Compound, Space group, Theory, Remark, Electron effective mass [m_e]
Be₄RbAs₃, "P4/mmm, No. 123", mBJ, -, 0.41
V₂ScYO₈, "I4̄, No. 82", GGA-PBEsol, -, 2.08
Zr₄Se₃S₅, "Cm, No. 8", HSE06+D3(BJ), -, 0.54
AuAgBaTe₂, "Cmme, No. 67", r2SCAN+SOC, -, 0.27
LaCu2InO4, P-3m1, GGA-PBEsol, -, 0.42
La₄Sb₂S₃, "P3̄m1, No. 164", DFT-LDA, -, 0.60
Mg₅S₄Se, "I4/mmm, No. 139", r2SCAN+rVV10, doubtful, 0.35
Zn₃Cd₂MgO₆, "R3, No. 146", HSE06 hybrid DFT, -, 0.25
LiRbI₂, "Cmcm, No. 63", r2SCAN meta-GGA, -, 0.34
Al₄As₃Sb, "P4̄m2, No. 115", r2SCAN+SOC, doubtful, 0.25
B₂S₃ (boron sulfide), "Cmc2₁, No. 36", r2SCAN+D3(BJ), -, 0.51
HfZnN₂, "I4̄2d, No. 122", DFT-LDA, -, 0.59